Computed values

| formula | space group | system | method | result |
|---|---|---|---|---|
| Y2ReFe3 | R-3m | - | r²SCAN | atomic volume 17.1 Å³/atom |
| Li9La2As5 | P63mc, No. 186 | (11-20) face | r²SCAN | surface energy γ 0.72 J/m^2 |
| Co5Ge | R32 | - | r²SCAN | formation enthalpy 0.04 eV atom⁻¹ |
| K5Ti2F13 | Cm | - | r²SCAN | formation enthalpy -3.43 eV atom⁻¹ |
| AgHg2InTe4 | Pmn21, No. 31 | - | r2SCAN+rVV10 | formation enthalpy -0.24 eV atom⁻¹ |
| ZnAl4As4Se | R3m, No. 160 | - | HSE06 | calculated bandgap energy 2.12 eV |
| Mg2MnSnO6 | Ibca, No. 73 | - | r2SCAN+U+rVV10 | atomic volume 10.6 Å³/atom |
| LaSc3InN5 | P3, No. 143 | - | r²SCAN | formation enthalpy -1.54 eV atom⁻¹ |
| YInN2 | Fd-3m, No. 227 | - | r²SCAN | crystallographic density D_x 7.07 g/cm³; energy above the convex hull of competing phases 90 meV/atom; cohesive energy 4.96 eV atom⁻¹ |
| ZnSnN2 | P3m1, No. 156 | - | r2SCAN+rVV10 | atomic volume 12.1 Å³/atom |
| La2Co3CuGe4 | P-4m2, No. 115 | - | r²SCAN | crystallographic density D_x 7.63 g/cm³; energy above the convex hull of competing phases 11 meV/atom; cohesive energy 4.69 eV atom⁻¹; DOS at E_F 0.49 per eV per atom |
| TlAgF4 | R-3m, No. 166 | - | HSEsol | atomic volume 14.1 Å³/atom |
| Cs2ZnSb2Te5 | Pnma, No. 62 | - | HSEsol | energy released on O2 uptake 4.12 eV per molecule |
| SnSe3 | P1, No. 1 | - | r2SCAN+rVV10 | calculated bandgap energy 0.12 eV |
| LaAl3Te6 | P-62m, No. 189 | - | r2SCAN+rVV10 | calculated bandgap energy 1.55 eV |
| MoSeF7 | P1, No. 1 | - | r2SCAN+U+rVV10 | formation enthalpy -2.24 eV atom⁻¹ |